Calculations on N replacing O (NO) in periclase (MgO) (total magnetization (μB): 2 for q = +1, 1 for q = 0) with HISS yield a ΔQ (+1/0) of 1.46 amu^½ Å and a ΔR_max between charge states +1 and 0 of 0.12 Å.

Calculations on the 3C polytype of SiC (F-43m) with thallium substituting for 6.25% of the carbon at a dopant density of 3.0×10²¹ cm⁻³ (neutral dopants in a periodic supercell, undoped r2SCAN lattice parameters, without SOC) with r2SCAN (remark: not checked against measurements; one dopant per cell can't show mixed charge states) yield a free carriers per dopant in the host bands of 0.00.

With HSE06, we obtain for Sn_In defect near the interface between amorphous Al2O3 and the amorphous In3GaZn2O8 beneath it (interface 1, depth 0.0 Å into a-Al2O3, 5 oxygen neighbors) (remark: one site in one model; shallow levels aren't counted) a Fermi-level-independent charge state in the band gap of amorphous In3GaZn2O8 of 1 e.

With HSE06, we obtain for a substitutional Ge impurity (GeTe) in trigonal Te [P3121] (chemical potentials referenced to the elemental phases) (remark: an unsure finite-size correction; not checked against measurements) a defect formation energy E^f for a mid-gap Fermi level of 0.61 eV.

Calculations on a substitutional Si impurity paired with a substitutional N impurity (SiGe–NGe) in α-Ge (global-minimum configuration found for each charge state) with DD-r2SCAN yield a defect relaxation volume for q = 0 of -21.9 Å³, a lowest (most negative or least positive) strain derivative of the formation energy among defect orientations, (001) biaxial tension, q = 0 of 118 meV/%, a max. slope of formation energy vs. (001) biaxial tensile strain across orientational variants of the defect, charge 0 of 138 meV/%, a strain sensitivity of the defect formation energy under [110] uniaxial tensile stress, signed minimum over orientations (q = 0) of 5 meV/% and a strain derivative of the defect formation energy for uniaxial stress along [110] (tensile strain positive), charge state 0, maximum over defect orientations of 119 meV/%.

With RPBE-D3//r2SCAN+rVV10, we obtain for AsH3 on F-functionalized α-cristobalite SiO2(101) (4.9 F per nm²) (associative (non-dissociative) adsorption at 0.61 nm⁻²) (remark: not checked against measurements) a ΔE_ads (negative means binding) of -0.22 eV.

Calculations on Al on Si's site with added H near the interface of nitrided SiO2 on the polar faces of 4H-SiC (nitrided SiO2/4H-SiC interface 1 (Si face, (0001)), 5.8 Å into the 4H-SiC) with TASK (remark: one site in one model; one charge is only metastable; the same calculation in HSE06 missed its lab check) yield a (+1/0) charge transition level above the VBM of 4H-SiC of -0.24 eV and a (0/-1) charge transition level above the VBM of 4H-SiC of 3.26 eV.

Calculations on 2H-MoTe2 (P63/mmc) with I on 1% of the Te sites (2.6×10²⁰ cm⁻³) (bulk layered crystal, periodic array of neutral dopants, at the undoped r2SCAN+rVV10 lattice, no spin-orbit coupling) with LAK on r2SCAN+rVV10 geometries (remark: the same calculation in HSE06 missed its lab check; the sampled k-points may miss some valleys) yield a conduction-electron optical mass m_opt of 0.565 mₑ and a bare plasma frequency ωp of 0.796 eV.

With rev-vdW-DF2, we obtain for the reaction MoF5* → MoF4* + F* on Mo/Si-terminated tetragonal MoSi2(110) (remark: it probably has a faster way to split) a Mo–F distance in the transition state, breaking bond of 2.90 Å, a modulus of the imaginary harmonic frequency of the transition structure on a rigid slab of 114 cm-1, a Q_ads^TS (Bader, net) of -1.46 e and a change in forward activation energy on including zero-point energy of -0.03 eV.

With HSE06, we obtain for an Al vacancy defect paired with C replacing Al (VAl–CAl) in corundum (Al2O3) (global-minimum configuration found for each charge state) (remark: not checked against measurements) a relaxation volume at charge -2, Fermi level at the top of the valence band of 6.5 Å³, a V_rel (q = -2, EF = CBM) of -10.0 Å³, a sensitivity of the defect formation energy to biaxial tensile strain in the (001) plane, charge state -2, electron chemical potential at the VBM of -178 meV/% and a formation energy strain slope, uniaxial tension ∥ [100], q = -2, EF − E_VBM = 0 of -63 meV/%.

With r2SCAN ΔSCF on HSE06 geometries, we obtain for a Si atom (bonded to 1 H at 1.48 Å and 3 O at 1.58 to 1.66 Å; bonded to the added H; 0.2 Å into the amorphous Al2O3 from the interface) at an O vacancy with added 2 H (charge 0; 0.8 Å into the amorphous Al2O3 from the interface) in a stack of a-Al2O3/a-SiO2 stack (remark: atoms' shifts narrowly missed their lab check; one small model of the interface; the frozen core made Si's shifts 12% too large in test molecules; includes this model's interface dipole) a ΔBE(Si 2p) vs. the interior mean of defect-free amorphous SiO2 of -0.63 eV.

Calculations on gaseous CrO2F2 (name: difluorodioxochromium) with binary-encounter-Bethe (BEB) theory on G0W0 levels//ωB97X-D3(BJ) (remark: not checked against measurements) yield an electron collisional ionisation rate coefficient in a Maxwellian plasma with kT_e = 2 eV of 2.9e-17 m³/s, an electron collisional ionisation rate coefficient in a Maxwellian plasma with kT_e = 3 eV of 4.5e-16 m³/s, an electron collisional ionisation rate coefficient in a Maxwellian plasma with kT_e = 5 eV of 4.8e-15 m³/s and an electron collisional ionisation rate coefficient in a Maxwellian plasma with kT_e = 10 eV of 3.6e-14 m³/s.